First-principles data

Task: estimate the r2SCAN with semicore states result for an O atom (bonded to 4 In at 2.14 to 2.27 Å) in a-InGaZnO<sub>4</sub> (cooling rate 3 K/ps) (non-defective cell, melt-quench realization 1) (remark: such values missed their lab check; a learned potential made the glass; the sign means little, as η is near 1).
Answer: ¹⁷O quadrupole coupling constant (C_Q) -2.51 MHz